PW6B95-D3(BJ)//ωB97X-D3(BJ) gives the gas-phase reaction Si(CH3)3(N(CH3)2) + cyclo[NHSiH2NHSiH2] → Si(CH3)3(NHSiH2NHSiH2N(CH3)2) (second reactant: a molecular model of a silazane ring of two Si; surface modeled: silicon nitride) (remark: not checked against measurements; a structure keeps a stray imaginary mode) an enthalpy of activation at 298 K (singlet pathway, from separated reactants) of 40.0 kJ mol⁻¹.

r²SCAN predicts that a complex of a boron substitutional and a nitrogen substitutional (B_Ge–N_Ge) in diamond-cubic Ge (at the measured lattice, charge 0, atom: B with 3 Ge at 2.07 to 2.08 Å, part of the defect) has a ground-state Bader charge of B of -0.25 e.

r2SCAN + Boltzmann transport with a constant mean free path predicts that YPd2Ge [Pnma] (r2SCAN structure, axes c < b < a) (remark: this method missed its lab check; the bands' parts of the mean Hall coefficient nearly cancel, so unequal scattering could change even its sign; so anisotropic that a polycrystal's value can lie far from the mean) has an apparent carrier concentration from the magnitude of the mean Hall coefficient at 295 K of 1.85 ×10²² cm⁻³ and a ratio of Hall mobility to mean free path (in nm) at 295 K of 1.05 cm²/(V s).

ωB97M-V/SMD//B3LYP-D4 predicts that TS3 (Si–N bond cleavage by H3PO4, Si nitride model cluster Si(NH2)2F-NH2, aqueous phase) (3 further explicit waters, etchant at 1 mol/L, associative path; at this point: Si-O forms) has a Wiberg bond order (WBO) of the silicon–nitrogen bond to the leaving group of 0.51, an intrinsic atomic orbital (IAO) charge on the Si center of 1.86 e, a q_IAO(leaving N) of -0.76 e and a bond order (Wiberg) of the nascent Si–O bond of 0.07.